{"formula": "AlMn2Ti", "sg": "Fm-3m", "case": "(110) surface plane, 4.2 Å slab", "xc": "LDA", "remark": "doubtful", "average DOS within approximately ±0.2 eV of the Fermi level [states/eV per atom]": 1.128, "spin polarization P close to the Fermi level [%]": -49.99, "maximum atom-resolved spin moment [μB]": 3.023}
{"formula": "PdGeS3", "sg": "Cmc21", "case": "atomically thin sheet, 1L nanosheet", "xc": "HSE06", "ionisation energy [eV]": 6.34}
{"formula": "Al3CuNiPdZr2Hf", "sg": "Pm", "xc": "HSE06", "calculated band gap Eg [eV]": 0.00}
{"formula": "Cu2Ag2Ba2SeS3", "sg": "Cm", "xc": "MACE-MPA-0 (machine-learned potential)", "remark": "doubtful: the cell and its end members may not have kept one structure", "BaAgCuSe2–BaAgCuS2 mixing energy (Cmme endmembers as reference) [meV atom⁻¹]": 0.999}
{"formula": "AlGa3InP5", "sg": "Cm", "xc": "r²SCAN", "volume [Å^3/atom]": 21.3}
{"formula": "Ir3W", "sg": "Pm-3m", "xc": "r2SCAN+rVV10", "average DOS within approximately ±0.2 eV of the Fermi level [states/eV per atom]": 0.661, "average vF [10⁵ m/s]": 4.719}
{"formula": "ZnAgYLa", "sg": "P4mm", "case": "(110) surface plane, 7.7 Å slab", "xc": "HISS+SOC", "remark": "doubtful", "average DOS within approximately ±0.2 eV of the Fermi level [states/eV per atom]": 0.699}
{"formula": "Ca2VMnO7", "sg": "Cm", "case": "neutral O vacancy (site 4 of 5), 33-atom cell, from the pure elements", "xc": "r2SCAN+rVV10", "remark": "doubtful: it includes the strain energy of another functional's geometry", "E_form [eV]": 2.34}
{"formula": "Cu4PdPt5", "sg": "P4/mmm", "case": "(110) surface plane, 7.7 Å slab", "xc": "optB88-vdW", "work function φ [eV]": 5.50}
{"formula": "NiCo3B4", "sg": "Pm", "xc": "optPBE-vdW", "volume [Å^3/atom]": 7.9}
{"formula": "Hf4CN", "sg": "I41md", "case": "(100) surface plane, 3.8 Å slab", "xc": "PET-OMat-S (machine-learned potential)", "surface energy γ [J/m^2]": 2.08}
{"formula": "AlNiCo2", "sg": "R3m", "xc": "PBEsol", "average DOS within approximately ±0.4 eV of the Fermi level [states/eV per atom]": 1.038, "spin polarization P close to the Fermi level [%]": -41.81, "maximum atom-resolved spin moment [μB]": 1.698}